cleavage of the Ti–O bond by H$_3$PO$_4$ in water for the TiF$_3$-OTi(OH)$_3$ cluster model of TiO$_2$, plus 3 explicit H2O, etchant conc. 1 M, route beginning with attachment of the incoming group to the metal
functional: LC-ωPBE-D3(BJ)/SMD//B3LYP-D4
remark: this method missed its lab check; includes the metal's uptake of water; the metal may hold too few waters; forms with a further bridge, which can be much lower, were left out
Gibbs free energy of the product complex relative to the separated reactants at 25 °C: 2.3 kJ mol⁻¹

H adatom on Si-terminated CoSi$_2$(100) (fluorite structure), one per surface cell, slab cell with in-plane area A = 113 Å^2
functional: PBEsol + Boltzmann transport
remark: the same calculation in r2SCAN missed its lab check on pure metals; the bare face reconstructs in this cell
diffuse scattering fraction 1 - p (0 for specular scattering): 0.545
Δρ·d per surface, thick-film limit: 9.01 μΩ cm nm
per-defect diffuse scattering cross section: -10.2 Å²
increase in ρt over the clean surface, normalized to 1 defect per nm²: -1.69 μΩ cm nm

clean (110) surface of NiAl, surface Ni atom (bonded to H, 6 Al and 4 Ni, and to Si of the adsorbate; level with the adsorbate-free surface's top heavy atom) beside intact adsorbed SiH3, areal coverage of 1.08 per square nanometer
functional: r²SCAN+rVV10
nickel–hydrogen bond length: 1.59 angstrom
shortest Ni–Al bond length: 2.50 angstrom
largest bonded Ni–Al distance: 2.56 angstrom
minimum bond distance r$_{min}$(Ni–Ni): 2.76 angstrom
largest bonded Ni–Ni distance: 2.93 angstrom
distance from surface Ni to the bonded Si atom of the adsorbate: 2.36 angstrom

amorphous In-Zn mixed oxide with a molar In-to-Zn ratio of 5:1, In atom (with a share of the trapped electrons; neighbours O at 2.12, 2.15, 2.22 and 2.23 Å; nearest metal In at 3.11 Å; 2.85 Å from the defect) at interstitial H (charge -1; as a hydroxyl; nearest metals In at 2.6 Å, In at 2.7 Å, In at 2.8 Å, In at 2.9 Å and In at 2.9 Å)
functional: LAK ΔSCF on r²SCAN geometries
remark: not checked against measurements; a learned potential made the glass; it may ionize in a larger cell; metals trap two of the electrons, and in HSE06 such forms are almost never as stable as charge +1; includes a lasting rearrangement of the glass; without the cell's charged background, about 0.2 eV higher per unit of positive charge
core-electron binding energy shift ΔCEBE of In 3d from the In mean in the defect-free film: -0.70 eV

free pair of neutral boron and cadmium atoms, lowest-energy electronic state found
functional: scalar-relativistic r²SCAN
E(next) − E(lowest) for the electron configurations found at R = 1.3 Å: 0.41 eV
E(next) − E(lowest) for the electron configurations found at R = 1.4 Å: 0.35 eV
E(next) − E(lowest) for the electron configurations found at R = 1.5 Å: 0.25 eV
E(next) − E(lowest) for the electron configurations found at R = 1.6 Å: 0.11 eV
E(next) − E(lowest) for the electron configurations found at R = 1.8 Å: 0.25 eV
E(next) − E(lowest) for the electron configurations found at R = 2 Å: 0.65 eV

N$_2$O on Ir(111) precovered with 0.25 ML O in fcc sites, (2×2) cell, molecular adsorption, coverage 0.98 nm⁻²
functional: rev-vdW-DF2
remark: not checked against measurements; at best metastable, as a reacted form is lower in r2SCAN+rVV10
E$_{ads}$ (negative for stable adsorption): -0.57 eV

wurtzite ZnO [P6$_3$mc], interstitial nitrogen atom (N$_{\mathrm{i}}$)
functional: r²SCAN with HSE06 band edges
remark: a lower state may be missing; the host's gap may be too narrow
trap level E$_t$ − E$_v$ (+1/0): 1.96 eV
trap depth E$_c$ − E$_t$ (+1/0): 0.58 eV

gaseous Pt(CO)2(OH2), name: aquadicarbonylplatinum
functional: PBE0-D3(BJ)//ωB97X-D3(BJ)
remark: not checked against measurements
vertical ionisation energy (VIE): 8.78 eV
vertical EA: 0.48 eV
adiabatic electron affinity (optimised anion fragmented but still loosely held together): 1.38 eV
E(neutral) − E(anion) at the optimised anion geometry (weakly bound fragments): 1.55 eV

orthorhombic Mg$_2$Cu [Fddd], upper face (001), I along [110], single grain, diffuse surfaces (p = 0), lattice axes ordered a < b < c
functional: r²SCAN + a Boltzmann size-effect model
remark: not checked against measurements; its bulk resistivity comes from a calculation that missed its lab check
electrical resistivity at T = 295 K for a square cross-section interconnect line with 5 nm width: 29.9 μΩ·cm
electrical resistivity at T = 295 K for a square cross-section interconnect line with 10 nm width: 18.5 μΩ·cm
electrical resistivity at T = 295 K for a square cross-section interconnect line with 20 nm width: 12.5 μΩ·cm

Ru (0001), bare, reaction Hf(OtBu)4 → C16H35HfO4* + H* (by C-H scission; Hf(OtBu)4 = tetrakis(tert-butoxo)hafnium) at a full inhibitor layer of ethanol (bound by EtOH → C2H5O* + ½ H2; 5.7 per nm²), less one molecule per cell,, 1.57 nm² supercell
functional: rev-vdW-DF2//r²SCAN+rVV10
remark: not checked against measurements; an unconfirmed saddle; the inhibitors move aside, over an unknown barrier
transition-state energy referenced to the reactants at infinite separation: 0.61 eV
E$_a$ from the adsorbed state: 1.36 eV
TS energy on the inhibited surface relative to that on the uninhibited surface, each at its best site: 2.15 eV

tetragonal YCo$_2$B$_2$ [I4/mmm]
functional: PBEsol
remark: not checked against measurements
ρ₀λ product along a (constant mean free path approximation): 18.1 ×10⁻¹⁶ Ω m²
ρλ along the c axis at constant λ: 9.20 ×10⁻¹⁶ Ω m²
ρλ averaged over directions at constant λ: 13.7 ×10⁻¹⁶ Ω m²

bare TiC(100), recoil ejection of C from the surface, kick along the outward normal to the C atom, which has 5 C-Ti bonds to the surface and is outermost, 0.75 nm² cell at 0 K
functional: r²SCAN molecular dynamics
remark: not checked against measurements
outward kinetic energy of escaped carbon (estimated, 9.722 eV recoil): 0.36 eV
outward kinetic energy of escaped carbon (estimated, 12.91 eV recoil): 3.62 eV

substitutional Ti at the Ni site 3.8 Å below the Si-terminated NiSi$_2$(111) surface
functional: RPBE on rescaled rev-vdW-DF2 geometries
remark: the same calculation in rev-vdW-DF2 missed its lab check on pure metals; a whole plane shifted sideways, so it may depend on the slab's size
formation energy of substitutional Ti on the Ni site, referenced to solid Ti and ferromagnetic solid Ni: 1.79 eV

SiO$_2$ (amorphous) on Ga$_2$O$_3$(010) (β phase), mean line of the regular O atoms inside the β-Ga2O3 in a stack
functional: r²SCAN ΔSCF on HSE06 geometries
remark: one small model of the interface
core-level O 1s binding energy (from the valence band maximum of β-Ga2O3, calibrated to one measured line): 528.72 eV

aqueous complexation reaction [Ni(C$_2$H$_3$N$_3$)(H$_2$O)$_5$]2+ + C$_2$H$_3$N$_3$ = [Ni(C$_2$H$_3$N$_3$)$_2$(H$_2$O)$_4$]2+ + H$_2$O, ligand, in any protonation state: 1,2,4-triazole
functional: r²SCAN-D4/SMD//B3LYP-D4 with 12 explicit outer waters
remark: the same calculation in ωB97M-V/SMD missed its lab check; the method's mean absolute error on like measurements is 1.9 log units
lg K for complex formation at 25 °C: 3.0

wurtzite AlN with 8.33% In on the cation sublattice, film orientation (0001), +1% biaxial strain, Al$_{44}$In$_4$N$_{48}$ simulation cell, one quasi-random structure
functional: r2SCAN
remark: the same calculation in r2SCAN+rVV10 missed its lab check
kt²: 7.7 %